First-principles data

Al(C₂H₅)₃ at Al-terminated TiAl(110) (γ phase) precovered by 19.0 Ti per nm², 1.37 nm² cell / rev-vdW-DF2 (remark: the surface itself rearranges; the layer rearranges into a lower form than its reference; it may split as it lands) / shortest interfacial Al–Ti bond, adsorbate Al to surface Ti 2.71 Å / shortest interfacial C–Ti bond, adsorbate C to surface Ti 2.27 Å / shortest interfacial H–Ti bond, adsorbate H to surface Ti 2.12 Å / longest intra-adsorbate Al-C bond length 2.19 Å / d(C–H) in the adsorbate 1.14 Å / longest intra-adsorbate C-C bond length 1.54 Å